We ran r2SCAN+rVV10 on an isolated W adatom at the B-type step (triangular microfacet) on Ag(111) (remark: the adatom is metastable, as it's lower once it enters or rearranges the surface) and found that its nearest-neighbour distance to Ag at the foot of the step is 2.76 Å, its Bader atomic charge at the step foot is 0.33 e and its Hirshfeld spin moment, absolute value, at the step's foot is 3.85 μB.